First-principles data

amorphous In-Ga-Zn oxide (In:Ga:Zn = 1:4:1), Ga atom (bonded to 4 O; 3.83 Å from the defect) at interstitial H (charge -1; as a hydroxyl; nearest metals Ga at 2.3 Å, Ga at 2.5 Å, Ga at 2.5 Å, Ga at 2.9 Å and In at 3.3 Å) / r²SCAN (remark: such values missed their lab check; a learned potential made the glass; metals trap two of the electrons, and in HSE06 such forms are almost never as stable as charge +1; includes a lasting rearrangement of the glass) / nuclear quadrupole coupling constant C_Q of ⁷¹Ga 6.6 MHz / asymmetry η_Q of the quadrupole coupling tensor 0.59
amorphous ternary oxide containing gallium and zinc in a mole ratio of 5 to 1, Ga atom (neighbours O at 1.75, 1.81, 1.96 and 2.07 Å; nearest metal Ga at 3.02 Å; 2.22 Å from the defect) at an O vacancy (charge +2; the missing O was bonded to 2 Ga and 2 Zn; nearest metals Ga at 2.2 Å, Ga at 2.4 Å, Zn at 2.5 Å, Zn at 2.8 Å and Ga at 3.4 Å) / LAK on r2SCAN geometries (remark: such values missed their lab check; a learned potential made the glass) / nuclear quadrupole coupling constant C_Q of ⁷¹Ga -43.2 MHz / asymmetry η_Q of the quadrupole coupling tensor 0.77
a-In–Ga–Zn–O with cation ratio In:Ga:Zn = 1:3:2, Ga atom (neighbours O at 1.83, 1.85, 1.86 and 1.87 Å; nearest metal Ga at 2.81 Å; 2.18 Å from the defect) at an O vacancy (charge +2; the missing O was bonded to 2 Ga and 1 Zn; nearest metals Ga at 2.0 Å, Zn at 2.2 Å, Ga at 2.2 Å, Ga at 2.9 Å and Ga at 2.9 Å) / r²SCAN (remark: such values missed their lab check; a learned potential made the glass) / nuclear quadrupole coupling constant C_Q of ⁷¹Ga 19.2 MHz / asymmetry η_Q of the quadrupole coupling tensor 0.26
amorphous ternary oxide containing gallium and zinc in a mole ratio of 2 to 1, Ga atom (bonded to 4 O; 3.81 Å from the defect) at an O vacancy (charge 0; the missing O was bonded to 2 Ga and 1 Zn; nearest metals Zn at 1.3 Å, Ga at 1.6 Å, Ga at 2.8 Å, Ga at 3.2 Å and Ga at 3.5 Å) / HSE06 on r2SCAN geometries (remark: such values missed their lab check; a learned potential made the glass; includes a lasting rearrangement of the glass) / nuclear quadrupole coupling constant C_Q of ⁷¹Ga -20.9 MHz
amorphous In-Ga oxide (In:Ga = 1:1), Ga atom (with a share of the trapped electrons; neighbours O at 1.87, 1.97 and 2.04 Å; nearest metal Ga at 2.54 Å; 3.99 Å from the defect) at an O vacancy holding one H (charge -1; as H on metal; the missing O was bonded to 2 In and 2 Ga; nearest metals Ga at 1.9 Å, In at 2.1 Å, In at 2.2 Å, Ga at 2.3 Å and Ga at 3.6 Å) / LAK on r2SCAN geometries (remark: such values missed their lab check; a learned potential made the glass; metals trap two of the electrons, and in HSE06 such forms are almost never as stable as charge +1) / nuclear quadrupole coupling constant C_Q of ⁷¹Ga -31.6 MHz / asymmetry η_Q of the quadrupole coupling tensor 0.79
amorphous ternary oxide containing indium and gallium in a mole ratio of 1 to 5, Ga atom (bonded to 5 O; 3.95 Å from the defect) at an O vacancy holding one H (charge +1; as H on metal; the missing O was bonded to 1 In and 2 Ga; nearest metals Ga at 1.6 Å, In at 2.3 Å, Ga at 2.7 Å, Ga at 2.9 Å and Ga at 3.2 Å) / LAK on r2SCAN geometries (remark: such values missed their lab check; a learned potential made the glass; includes a lasting rearrangement of the glass; the sign means little, as η is near 1) / nuclear quadrupole coupling constant C_Q of ⁷¹Ga -7.3 MHz
non-crystalline InGaZnO4 formed by cooling at 3 kelvin per picosecond, Ga atom (bonded to 6 O at 1.92 to 2.13 Å), defect-free, melt-quenched sample 6 / r2SCAN with semicore states (remark: such values missed their lab check; a learned potential made the glass) / nuclear quadrupole coupling constant C_Q of ⁷¹Ga 14.3 MHz
a-In–Ga–Zn–O with cation ratio In:Ga:Zn = 3:1:1, Ga atom (bonded to 4 O; 2.89 Å from the defect) at an O vacancy with one H 2.9 Å away (charge -1; as H on metal; the missing O was bonded to 2 In, 1 Ga and 1 Zn; the metals nearest to the vacant site are In at 1.4 Å, Ga at 1.7 Å, In at 2.5 Å, Zn at 2.5 Å and In at 3.6 Å) / r²SCAN (remark: such values missed their lab check; a learned potential made the glass; metals trap two of the electrons, and in HSE06 such forms are almost never as stable as charge +1) / nuclear quadrupole coupling constant C_Q of ⁷¹Ga -20.0 MHz / asymmetry η_Q of the quadrupole coupling tensor 0.76
a-Ga2O3, Ga atom (bonded to 5 O; 3.70 Å from the defect) at an O vacancy holding one H (charge +1; as H on metal; the missing O was bonded to 3 Ga; nearest metals Ga at 1.9 Å, Ga at 2.2 Å, Ga at 2.6 Å, Ga at 2.7 Å and Ga at 2.9 Å) / HSE06 on r2SCAN geometries (remark: such values missed their lab check; a learned potential made the glass) / nuclear quadrupole coupling constant C_Q of ⁷¹Ga 24.1 MHz
amorphous ternary oxide containing gallium and zinc in a mole ratio of 1 to 2, Ga atom (bonded to 3 O; to 4 O without the defect; 2.06 Å from the defect) at an O vacancy (charge 0; the missing O was bonded to 3 Ga and 1 Zn; nearest metals Ga at 1.6 Å, Ga at 1.7 Å, Ga at 2.1 Å, Zn at 2.4 Å and Ga at 3.1 Å) / LAK on r2SCAN geometries (remark: such values missed their lab check; a learned potential made the glass) / nuclear quadrupole coupling constant C_Q of ⁷¹Ga 43.2 MHz
a-In–Ga–Zn–O with cation ratio In:Ga:Zn = 2:3:1, Ga atom (bonded to 4 O; 1.97 Å from the defect) at an O vacancy (charge +2; the missing O was bonded to 1 In and 2 Ga; nearest metals Ga at 2.0 Å, In at 2.0 Å, Ga at 3.0 Å, Ga at 3.1 Å and Ga at 3.5 Å) / HSE06 on r2SCAN geometries (remark: such values missed their lab check; a learned potential made the glass) / nuclear quadrupole coupling constant C_Q of ⁷¹Ga 20.9 MHz
a-In–Ga–Zn–O with cation ratio In:Ga:Zn = 1:3:6, Ga atom (bonded to 4 O; 1.83 Å from the defect) at an O vacancy (charge +2; the missing O was bonded to 2 Ga and 1 Zn; nearest metals Ga at 1.8 Å, Zn at 1.9 Å, Ga at 2.7 Å, In at 3.1 Å and Zn at 3.1 Å) / LAK on r2SCAN geometries (remark: such values missed their lab check; a learned potential made the glass; the sign means little, as η is near 1) / nuclear quadrupole coupling constant C_Q of ⁷¹Ga -23.2 MHz